{"formula": "C7H4Cl2O", "sg": "P2_1/c", "xc": "r2SCAN+rVV10", "nearest neighbours (C–H) [Å]": 1.08, "nearest neighbours (C–O) [Å]": 1.22, "nearest neighbours (C–C) [Å]": 1.38, "nearest neighbours (C–Cl) [Å]": 1.73}